DFT results

Crystal	Symmetry	Theory	Energy difference between the n-type and p-type doping limits [eV]
rhombohedral Zn3In2Se6	R3, rhombohedral	derived from HSE06, and from the study of doping limits (r²SCAN, against HSE06's band edges)	0.93
rocksalt calcium telluride	-	derived from HSE06, and from the study of doping limits (r²SCAN, against HSE06's band edges)	3.95
tetragonal MgAl2GeN4	I-42m, tetragonal	derived from HSE06, and from the study of doping limits (r²SCAN, against HSE06's band edges)	1.00
rhombohedral SmZnPO	R-3m, rhombohedral	derived from HSE06, and from the study of doping limits (r²SCAN, against HSE06's band edges)	2.18
triclinic Ga5SnSb3Te	P1, triclinic	derived from HSE06, and from the study of doping limits (r²SCAN+rVV10, against HSE06's band edges)	0.28
tetragonal CuHg2GaTe4	I-42m, tetragonal	derived from HSE06, and from the study of doping limits (r²SCAN, against HSE06's band edges)	0.53
cubic In8SbAs7	F-43m, cubic	derived from HSE06, and from the study of doping limits (r²SCAN, against HSE06's band edges)	1.99
orthorhombic IrPTe	Pbca, orthorhombic	derived from HSE06, and from the study of doping limits (r²SCAN, against HSE06's band edges)	1.26
trigonal Ge3TeSe2	P3m1, trigonal	derived from HSE06, and from the study of doping limits (r²SCAN+rVV10, against HSE06's band edges)	0.61
alpha-Al4SiC4	-	derived from HSE06, and from the study of doping limits (r²SCAN, against HSE06's band edges)	-0.07
anhydrite (CaSO4)	Cmcm	derived from HSE06, and from the study of doping limits (r²SCAN, against HSE06's band edges)	5.13
rhombohedral Tl2SrTe2	R-3m, rhombohedral	derived from HSE06, and from the study of doping limits (r²SCAN+rVV10, against HSE06's band edges)	1.34
hexagonal InAlS3	P61, hexagonal	derived from HSE06, and from the study of doping limits (r²SCAN, against HSE06's band edges)	2.43
tetragonal CuAl3P2Se2	P-4m2, tetragonal	derived from HSE06, and from the study of doping limits (r²SCAN, against HSE06's band edges)	0.90
monoclinic tritin tetroxide (Sn3O4)	P21/c, monoclinic	derived from HSE06, and from the study of doping limits (r²SCAN+rVV10, against HSE06's band edges)	2.96
monoclinic CuCd2AlS4	Cm, monoclinic	derived from HSE06, and from the study of doping limits (r²SCAN, against HSE06's band edges)	0.63
tetragonal indium monoxide (InO)	I4/mmm, tetragonal	derived from HSE06, and from the study of doping limits (r²SCAN, against HSE06's band edges)	2.43
chalcopyrite MgSnAs2	-	derived from HSE06, and from the study of doping limits (r²SCAN+rVV10, against HSE06's band edges)	1.14
zinc-blende CdS	F-43m	derived from HSE06, and from the study of doping limits (r²SCAN+rVV10, against HSE06's band edges)	3.09
tetragonal CuAlGeTe4	I-4, tetragonal	derived from HSE06, and from the study of doping limits (r²SCAN+rVV10, against HSE06's band edges)	0.49
SiSe	Cmc21	derived from HSE06, and from the study of doping limits (r²SCAN+rVV10, against HSE06's band edges)	2.66
LiBaB3S6	Cc	derived from HSE06, and from the study of doping limits (r²SCAN, against HSE06's band edges)	1.50
zinc-blende GaAs	F-43m	derived from HSE06, and from the study of doping limits (r²SCAN, against HSE06's band edges)	2.60
pyrochlore yttrium dititanate	-	derived from HSE06, and from the study of doping limits (r²SCAN, against HSE06's band edges)	2.51
tetragonal silver aluminum telluride (AgAlTe2)	I-42d, tetragonal	derived from HSE06, and from the study of doping limits (r²SCAN, against HSE06's band edges)	1.37
trigonal Ge2As2Te5	P-3m1, trigonal	derived from HSE06, and from the study of doping limits (r²SCAN+rVV10, against HSE06's band edges)	-0.17
orthorhombic SbAsSe3	Pnma, orthorhombic	derived from HSE06+D3, and from the study of doping limits (r²SCAN+rVV10, against HSE06's band edges)	0.66
chalcopyrite silver aluminum sulfide	-	derived from HSE06+D3, and from the study of doping limits (r²SCAN, against HSE06's band edges)	2.19
Mg2SeS	I-42d	derived from HSE06, and from the study of doping limits (r²SCAN+rVV10, against HSE06's band edges)	4.19
rhombohedral K2Sn2O3	-	derived from HSE06, and from the study of doping limits (r²SCAN+rVV10, against HSE06's band edges)	2.42
orthorhombic CdAlON	Pca21, orthorhombic	derived from HSE06, and from the study of doping limits (r²SCAN, against HSE06's band edges)	0.32
LiLaSe2	R-3m	derived from HSE06, and from the study of doping limits (r²SCAN, against HSE06's band edges)	1.83